{"compound": "Al2GaP2Sb", "space_group": "I-4m2", "method": "WC", "hole effective mass mh* harmonically averaged over directions [mₑ]": 0.220}
{"compound": "InGaZnO4", "space_group": "R3m", "system": "+1.5% uniaxial strain along [1-100], other dimensions held", "method": "r2SCAN", "remark": "without LO-TO splitting", "top zone-centre optical mode [1/cm]": 637}